Simulation summary

| Crystal | Symmetry | Case | Theory | Remark | Result |
|---|---|---|---|---|---|
| Cd2HgSeTe2 | P3m1 | (11-20) surface, 6.8 Å film | DFT-PBEsol | - | nearest-neighbor distance averaged over all atoms 2.687 Å; distance between the top and bottom atomic planes of the slab 5.053 Å; minimum nearest-neighbour distance 2.583 Å |
| Bi₂Sb₂SeTe₅ | No. 12 | 2D sheet, 3 layers | r2SCAN+D3(BJ) | - | nearest-neighbor distance averaged over all atoms 3.020 Å; thickness between the outermost atoms 28.20 Å; average interlayer distance d 10.36 Å |
| Cd₂ZnTe₃(112̄0) surface | No. 156 | 4.6 Å film | DFT-PBE | - | nearest-neighbor distance averaged over all atoms 2.700 Å; distance between the top and bottom atomic planes of the slab 2.954 Å; minimum nearest-neighbour distance 2.601 Å |
| RhCo | P-6m2 | (11-20) surface, 5.3 Å film | DFT-PBE | - | nearest-neighbor distance averaged over all atoms 2.470 Å; distance between the top and bottom atomic planes of the slab 4.036 Å; minimum nearest-neighbour distance 2.416 Å |
| tetragonal WSi₂(110) surface | - | 9.1 Å film | DFT-PBE | - | nearest-neighbor distance averaged over all atoms 2.535 Å; distance between the top and bottom atomic planes of the slab 6.965 Å; minimum nearest-neighbour distance 2.510 Å |
| Pd3B | Pnma | (001) surface, 9.7 Å film | DFT-PBEsol | - | nearest-neighbor distance averaged over all atoms 2.095 Å; distance between the top and bottom atomic planes of the slab 7.944 Å; minimum nearest-neighbour distance 2.019 Å |
| HfZrNbN₃(010) surface | No. 44 | 6.7 Å film | DFT-PBEsol | - | nearest-neighbor distance averaged over all atoms 2.160 Å; distance between the top and bottom atomic planes of the slab 4.699 Å; minimum nearest-neighbour distance 2.018 Å |
| karrooite (MgTi2O5) | Cmcm | (010) surface, 9.8 Å film | DFT-PBE | - | nearest-neighbor distance averaged over all atoms 1.869 Å; distance between the top and bottom atomic planes of the slab 9.020 Å; minimum nearest-neighbour distance 1.707 Å |
| In₂BAs₃(112̄0) surface | No. 156 | 8.1 Å film | DFT-PBE | - | nearest-neighbor distance averaged over all atoms 2.354 Å; distance between the top and bottom atomic planes of the slab 7.212 Å; minimum nearest-neighbour distance 2.043 Å |
| Hf₃S₄Se₂ | No. 12 | 2D sheet, 2 layers | PBE+D3(BJ) | - | nearest-neighbor distance averaged over all atoms 2.563 Å; thickness between the outermost atoms 9.189 Å; average interlayer distance d 5.922 Å |
| YMnAl | - | (100)-oriented film, about 10 Å thick (on the ordered crystal's own axes), with As for the outermost Al | DFT-PBEsol | doubtful | nearest-neighbor distance averaged over all atoms 2.580 Å; thickness between the outermost atoms 8.102 Å; dNN between a substituted site and the rest of the film 2.444 Å |
| Cr3Te | Fm-3m | (110) surface, 6.3 Å film | DFT (LDA) | doubtful | nearest-neighbor distance averaged over all atoms 2.435 Å; distance between the top and bottom atomic planes of the slab 5.976 Å; minimum nearest-neighbour distance 2.357 Å |
| SrSnMoO6 | P312 | (11-20) surface, 10.7 Å film | DFT-PBEsol | - | nearest-neighbor distance averaged over all atoms 1.952 Å; distance between the top and bottom atomic planes of the slab 9.953 Å; minimum nearest-neighbour distance 1.724 Å |
| LaTaO₄(010) surface | No. 15 | 17.1 Å film | DFT-PBEsol | - | nearest-neighbor distance averaged over all atoms 1.964 Å; distance between the top and bottom atomic planes of the slab 16.17 Å; minimum nearest-neighbour distance 1.834 Å |
| Au(100) surface | No. 139 | 5.1 Å film | DFT (LDA) | - | nearest-neighbor distance averaged over all atoms 2.763 Å; distance between the top and bottom atomic planes of the slab 3.271 Å; minimum nearest-neighbour distance 2.763 Å |
| Li₂AgSn₂(001) surface | No. 141 | 9.9 Å film | DFT-PBEsol | - | nearest-neighbor distance averaged over all atoms 2.725 Å; distance between the top and bottom atomic planes of the slab 8.132 Å; minimum nearest-neighbour distance 2.691 Å |
| Cu2CoO3 | Pmmn | (100) surface, 7.6 Å film | DFT-PBE | not the ground state | nearest-neighbor distance averaged over all atoms 1.861 Å; distance between the top and bottom atomic planes of the slab 5.899 Å; minimum nearest-neighbour distance 1.794 Å |
| Mg₃SSeTe(112̄0) surface | No. 156 | 8.6 Å film | DFT-PBE | - | nearest-neighbor distance averaged over all atoms 2.515 Å; distance between the top and bottom atomic planes of the slab 7.423 Å; minimum nearest-neighbour distance 2.373 Å |
| Sb₄Se₅S | No. 31 | 2D sheet, 2 layers | PBE+D3(BJ) | - | nearest-neighbor distance averaged over all atoms 2.641 Å; thickness between the outermost atoms 11.35 Å; average interlayer distance d 6.016 Å |
| PbTiTe₃ | No. 160 | 2D sheet, 1 layer | rev-vdW-DF2 | - | nearest-neighbor distance averaged over all atoms 2.877 Å; thickness between the outermost atoms 8.136 Å; lattice parameter along the a axis 3.954 Å |
| Ti₄CN(100) surface | No. 12 | 8.9 Å film | DFT-PBE | - | nearest-neighbor distance averaged over all atoms 2.077 Å; distance between the top and bottom atomic planes of the slab 7.015 Å; minimum nearest-neighbour distance 2.029 Å |
| LiBiO₃(112̄0) surface | No. 167 | 5.5 Å film | DFT-PBE | - | nearest-neighbor distance averaged over all atoms 1.999 Å; distance between the top and bottom atomic planes of the slab 4.738 Å; minimum nearest-neighbour distance 1.933 Å |
| Hf₂Zr₂AuCu(100) surface | No. 12 | 22.5 Å film | DFT-PBEsol | - | nearest-neighbor distance averaged over all atoms 2.834 Å; distance between the top and bottom atomic planes of the slab 20.57 Å; minimum nearest-neighbour distance 2.744 Å |
| MnAu2 | I4/mmm | (110) surface, 9.4 Å film | DFT-PBEsol | - | nearest-neighbor distance averaged over all atoms 2.736 Å; distance between the top and bottom atomic planes of the slab 7.102 Å; minimum nearest-neighbour distance 2.730 Å |